{"compound": "Nd2O2Se", "space_group": "P-3m1", "system": "(01-11) surface", "method": "r2SCAN meta-GGA", "surface energy [J/m2]": 0.67}